Simulation summary

C₇Sc₆Ta₂ (Fm3̄m), hydrogen interstitial (Hᵢ)
functional: DFT-LDA
binding energy Eb of one inserted H atom: 1.74 eV
partial atomic volume of a single added H atom: -0.7 Å³
ΔM_tot of the cell on adding one H atom: -3.14 Bohr magnetons

Co4Pt (I4/m), interstitial H
functional: r2SCAN meta-GGA
binding energy Eb of one inserted H atom: -0.43 eV
partial atomic volume of a single added H atom: 1.3 Å³
ΔM_tot of the cell on adding one H atom: -0.58 Bohr magnetons
loss of net moment upon insertion of a single hydrogen atom: 0.58 Bohr magnetons